DFT results

Zr3Cu4Si4 (C2/m) / r2SCAN / DOS near EF (about ±0.4 eV): 0.398 states/eV per atom
Pb2O3 (R-3), (11-20) surface, 8.6 Å film / HSE06 / E_vac − E_CBM: 4.54 eV
Rh2SrSiGe (Cmme, no. 67), Sb(Si), sublattice concentration 1/6 / rVV10 / DOS near EF (about ±0.4 eV): 0.557 states/eV per atom
Rb2Li2PbO4 (C2/m) / LDA / electron band mass: 0.40 m_0
FeLa2MgS6 (R-3, no. 148) / PBEsol / lattice parameter a: 6.827 Å / c: 14.56 Å / calculated density: 4.665 g/cm3 / average nearest-neighbor distance: 2.408 Å / mean interatomic distance between sulfur and its 2 nearest neighbouring atoms: 2.388 Å
MoBa3O6 (R-3, no. 148) / r2SCAN / Hill shear modulus: 22.03 GPa / isotropic Young's modulus in the Voigt–Reuss–Hill (VRH) scheme: 60.93 GPa / elastic stiffness constant C11: 127.8 GPa / elastic stiffness constant C12: 65.24 GPa / elastic stiffness constant C13: 70.95 GPa / elastic stiffness constant C33: 113.5 GPa
Sn2V (I4/mcm, no. 140) / MACE-MPA-0 (machine-learned potential) / E_f: -0.06 eV atom⁻¹
sinoite (Si2N2O), Au(Si), sublattice concentration 1/16 / optB86b-vdW (remark: doubtful: it includes the strain energy of another functional's geometry) / energy of substitution: 9.95 eV
Ni2PtTe3Se3 (R3, no. 146) / r2SCAN+rVV10 / DOS near EF (about ±0.4 eV): 0.435 states/eV per atom
Hf2Zr2WC5 (R3m), Mo substituting for Hf (site 2 of 2), 1 in 6 / r2SCAN (remark: doubtful: the cells may differ in a second way, such as a distortion that only some of them made, so their differences needn't come from the stated change) / DOS near EF (about ±0.4 eV): 0.242 states/eV per atom
NiCoFe (Pnma, no. 62), (001)-oriented surface, 3.7 Å thick film / HISS (remark: doubtful) / work function Φ: 3.55 eV
hexagonal-diamond Ge, Fe(Ge), sublattice concentration 1/48 / PET-OMat-S (machine-learned potential) / energy of substitution: 1.97 eV
AgPt2Sc4 (R-3m, no. 166), (10-11)-oriented surface, 7.9 Å thick film / r2SCAN / DOS near EF (about ±0.2 eV): 0.944 states/eV per atom
FeZn2 (Cmcm), (001) surface, 8.4 Å film / PBEsol+DMFT / calculated bandgap energy: 0.00 eV
InBr3 (C2/m, no. 12), isolated sheet, 1-layer-thick film / PET-OMat-S+D3(BJ) (machine-learned potential) / cleaving energy: 0.18 J m-2
SnHfO4 (Cmmm, no. 65) / PBEsol / hole effective mass (harmonic mean over directions): 1.706 m_0 / Hill shear modulus: 95.72 GPa / isotropic Young's modulus in the Voigt–Reuss–Hill (VRH) scheme: 248.6 GPa / isotropic Poisson ratio (VRH): 0.299 / aggregate compressional wave velocity VP: 6.420 km s⁻¹ / isotropic aggregate VS: 3.441 km s⁻¹
InAl3Ga4As4Sb4 (Cm, no. 8) / vdW-DF-C09 (remark: doubtful: it includes the strain energy of another functional's geometry) / alloy formation enthalpy from the P2/m parent compounds GaAlAsSb and GaInAsSb: 0.946 meV/atom
Hg2Cu3NaGe2S8 (C2, no. 5) / HSE06 / calculated bandgap energy: 1.33 eV
BaAu2P4 (Fddd), (100) surface, 6.5 Å film / PBEsol / average nearest-neighbor distance: 2.380 Å / film thickness (nucleus to nucleus): 5.576 Å / smallest interatomic separation: 2.168 Å
GaY5Ge3 (Cm, no. 8) / optB88-vdW (remark: doubtful: it includes the strain energy of another functional's geometry) / alloy formation enthalpy from the C2/m parent compounds Y5Ga4 and Y5Ge4: -16.47 meV/atom
AuCd-type PtMo / PET-OMAD-S (machine-learned potential) / volume per atom: 14.9 Å³/atom
Sn2Ge3 (C2/m, no. 12) / PBEsol / lattice parameter a: 7.368 Å / b lattice parameter: 4.254 Å / c: 17.73 Å
AuCs5Br4 (I4/mmm, no. 139), (001)-oriented surface, 18.0 Å thick film / r2SCAN / E_vac − E_CBM: 1.75 eV
Al2NbSr3O9 (P-3m1, no. 164) / PBEsol / DOS near EF (about ±0.4 eV): 0.346 states/eV per atom
Lu2C3N6 (R32, no. 155) / r2SCAN / Hill shear modulus: 27.13 GPa / isotropic Young's modulus in the Voigt–Reuss–Hill (VRH) scheme: 73.88 GPa / elastic stiffness constant C11: 89.02 GPa / elastic stiffness constant C12: 57.20 GPa / elastic stiffness constant C13: 87.50 GPa / elastic stiffness constant C33: 309.4 GPa
CuRh4 (R-3m, no. 166) / PBEsol / elastic stiffness constant C33: 479.6 GPa / elastic stiffness constant C44: 114.2 GPa / isotropic Poisson ratio (VRH): 0.276 / aggregate compressional wave velocity VP: 6.129 km s⁻¹ / isotropic aggregate VS: 3.408 km s⁻¹ / elastic Debye temperature θD: 478.5 K
Ba2OHI, (100) thin film, thickness ≈ 12 Å, indices referred to the ordered cell, Sr substituted for the outermost Ba / sX-LDA / calculated lowest direct bandgap: 3.891 eV
RhIrTi4 (P4/mmm, no. 123), (101)-oriented surface, 5.8 Å thick film / SG4 / DOS near EF (about ±0.2 eV): 1.063 states/eV per atom
ZrHfSe4 (Pc, no. 7) / rev-vdW-DF2 (remark: doubtful) / electron band mass: 0.84 m_0
ScYC3N6 (Cm, no. 8) / r2SCAN / E_f: -0.93 eV atom⁻¹
CrW2Se4Te2 (P3m1, no. 156), V(Cr)^×, 36-atom host supercell, chemical potentials taken from the elemental phases / optB88-vdW (remark: doubtful: it includes the strain energy of another functional's geometry) / formation enthalpy: 1.12 eV
ScMnGe (P4/nmm), Re substituting for Mn, 1 in 8 / HSE06 / DOS near EF (about ±0.4 eV): 0.448 states/eV per atom / spin polarisation near the Fermi level: -9.49 % / net spin magnetisation per cell: 23.66 μ_B / largest local spin magnetic moment μ_spin: 3.798 μ_B